DFT results

Mo3Co3SnGeSi2 (space group Pm); GGA-PBEsol (remark: doubtful: the cell and its end members may not have kept one structure); alloy formation enthalpy from the Pm parent compounds Mo<sub>3</sub>Co<sub>3</sub>Ge<sub>2</sub>Si<sub>2</sub> and Mo<sub>3</sub>Co<sub>3</sub>Sn<sub>2</sub>Si<sub>2</sub> 22.15 meV per atom